First-principles data

Crystal & Symmetry & Method & States at the Fermi level per eV per atom of its element (V 3d) & States at the Fermi level per eV per atom of its element (Mo 4d) & States at the Fermi level per eV per atom of its element (Ga 4s) & States at the Fermi level per eV per atom of its element (Ga 4p) & States at the Fermi level per eV per atom of its element (C 2p) \\
\hline
hexagonal vanadium molybdenum gallium carbide VMoGaC & P6̄m2 & DFT (r2SCAN) & 0.85 & 0.71 & 0.046 & 0.11 & 0.066 \\